Computed values

Within derived from perturbation theory for the dielectric response (r²SCAN), Pb2PoSe (Fd-3m) is found to have a greatest of the three principal refractive indices of 4.97 and a mean Born effective charge Z* of lead of 5.62 e.

Cs2HfF6 (P-3m1) was studied in derived from perturbation theory for the dielectric response (r²SCAN), where its greatest of the three principal refractive indices equals 1.52 and its maximum principal value of the hafnium Born effective charge tensor equals 4.55 e.

Within derived from perturbation theory for the dielectric response (r²SCAN), H3O7UV (P21/c) is found to have a greatest of the three principal refractive indices of 2.08 and a maximum principal value of the vanadium Born effective charge tensor of 5.74 e.

Within derived from perturbation theory for the dielectric response (r²SCAN), molybdenum trioxide (Cmcm) is found to have a greatest of the three principal refractive indices of 2.56 and a maximum principal value of the molybdenum Born effective charge tensor of 10.46 e.

Within derived from perturbation theory for the dielectric response (r²SCAN), PdP4S3 (I-43m) is found to have a greatest of the three principal refractive indices of 2.26 and a mean Born effective charge Z* of palladium of -2.26 e.

ScTlTe2 (R-3m) was studied in derived from perturbation theory for the dielectric response (r²SCAN), where its greatest of the three principal refractive indices equals 3.40 and its mean Born effective charge Z* of thallium equals 2.37 e.

Within derived from perturbation theory for the dielectric response (r²SCAN), thallium bismuth telluride (R-3m) is found to have a greatest of the three principal refractive indices of 4.92 and a mean Born effective charge Z* of thallium of 2.96 e.

PdTl2As2Se6 (P-3) was studied in derived from perturbation theory for the dielectric response (r²SCAN), where its greatest of the three principal refractive indices equals 4.34 and its mean Born effective charge Z* of palladium equals 0.37 e.